| crystal | symmetry | functional | remark | formation energy per atom [eV/atom] |
|---|---|---|---|---|
| LaY₂Tl₃Se₆ | C2/m, monoclinic | r2SCAN+rVV10+SOC | doubtful: it includes the strain energy of another functional's geometry | -1.6 |
| ScAlGe | I4/mmm, tetragonal | GGA-PBEsol | - | -0.6 |